Calculated properties

We ran r²SCAN on cubic LaAlO3 (Pm-3m) (-1% biaxial strain in the (111) plane) and found that its average electron effective mass is 0.55 m0.
When Mo1 Se1 Te1 (P63mc, #186) is calculated with LDA, the average electron effective mass is 0.53 m0.
We ran PBE on Ge1 O8 Si2 Zr1 (C2/m, #12) (ε_biax = +2.4% in the (001) plane, all other strains zero) and found that its average electron effective mass is 0.40 m0.
When Al1 N6 Sc2 Y3 (Cm, #8) is calculated with r²SCAN, the average electron effective mass is 0.25 m0.
When B1 RbBr (under 4 GPa pressure) is calculated with LDA, the average electron effective mass is 0.33 m0.
When O5 Sn1 W1 (Pmn21, #31) is calculated with r²SCAN, the average electron effective mass is 0.66 m0.
We ran PBE on Al1 Ga1 O3 (Pmn21, #31) (ε_biax = +1% in the (001) plane, all other strains zero) and found that its average electron effective mass is 0.37 m0.
When Sr2TiSnO6 (I4/m) (-2.4% biaxial strain in the (001) plane) is calculated with optB88-vdW, the average electron effective mass is 0.53 m0.
We ran r²SCAN on Br1 I1 K2 (P4/mmm, #123) and found that its average electron effective mass is 0.34 m0.
When Cl6 Pb1 Si1 (P312, #149) (sheared by +0.75% between the [11-20] and [0001] axes) is calculated with PBEsol+D3 (remark: doubtful), the average electron effective mass is 1.61 m0.
We ran PBEsol on Al1 Ga3 In4 N8 (P-4, #81) ((001) plane strained biaxially by +1%) and found that its average electron effective mass is 0.08 m0.
We ran PBEsol+D3 on Al2 In1 N3 (P-3m1, #164) ((0001) plane strained biaxially by +2%) and found that its average electron effective mass is 0.34 m0.
When Mo2 S3 Se1 (P21/m, #11) is calculated with GFN1-xTB (tight binding) (remark: doubtful: it relaxed to a cell whose proportions differ from the given one's by over 8%), the average electron effective mass is 0.85 m0.
When Ca1 O6 Sn2 Sr1 (Fm-3m, #225) (under 5 GPa pressure) is calculated with r²SCAN, the average electron effective mass is 0.25 m0.
We ran r²SCAN on Al2 La1 O6 Sc1 (R32, #155) and found that its average electron effective mass is 2.16 m0.
When a two-dimensional crystal of Cd1 F4 Zn1 (uniaxial strain εxx = +2.4%, x ∥ shortest lattice vector) is calculated with PW91, the average electron effective mass is 0.56 m0.